Calculated properties

Compound  Space group  Case  Method  Remark  Result
rhombohedral ordered Mg0.5Zn0.5HfO3  R3  -2.4% biaxial strain in the (0001) plane  r2SCAN  doubtful  reciprocal of the direction-averaged inverse hole effective mass 2.023 m0; strain energy Es 17.38 meV per atom
LiBiHf2O6  Fm-3m  -  r²SCAN+rVV10  -  mean atomic volume 13.4 Å³ per atom
CaMg2Sb2  P-3m1  +1.2% uniaxial strain along [1-100]  GLLB-SC  -  reciprocal of the direction-averaged inverse hole effective mass 0.262 m0
tetragonal ordered Sn0.2Si0.8C  I-4m2  at 15 GPa  PET-OMat-S (machine-learned potential)  -  mean atomic volume 10.7 Å³ per atom
trigonal AlBN2  P3m1  -  PBEsol  -  minimum optical phonon frequency ω_min at the Γ point (imaginary modes negative) 301.7 1/cm; ⟨ε∞⟩ 4.936; n∞ (orientational average) 2.222; optical birefringence (extraordinary minus ordinary) 0.003
CdMnSe2  C2/m  +0.5% biaxial strain in the (010) plane  PBEsol  -  a-axis lattice constant 14.44 angstrom; lattice parameter b 3.848 angstrom; cell length c 6.797 angstrom; crystallographic density Dx 6.480 g/cm^3; mean nearest-neighbour distance 2.709 angstrom; shortest Se nearest-neighbour distance 2.670 angstrom
V3NbC3Si  Immm  -  PET-OMAD-S (machine-learned potential)  -  G_Hill 102.8 GPa; Hill-averaged Young's modulus 268.4 GPa; Poisson's ratio (Voigt–Reuss–Hill average) 0.305; polycrystalline P-wave velocity 7.856 km s⁻¹; polycrystalline shear wave velocity 4.159 km s⁻¹; Debye temperature from elastic constants 625.8 K
2H-GaCuO2  P63/mmc  -  WC  -  minimum optical phonon frequency ω_min at the Γ point (imaginary modes negative) 45.41 1/cm